First-principles data

Crystal  Space group  Functional  Remark  Heat of formation [eV/atom]
Zn3Ni2Ta2  #12  r2SCAN  -  -0.12
Sr2IrAl2  C2/m  r²SCAN+D3(BJ)-ATM+SOC  doubtful: it includes the strain energy of another functional's geometry  -0.45
SnNa2MgSe4  #82  PET-MAD-S 1.6 (machine-learned potential)  -  -1.07
Li4BaP2  #65  vdW-DF3-opt1  doubtful: it includes the strain energy of another functional's geometry  -0.70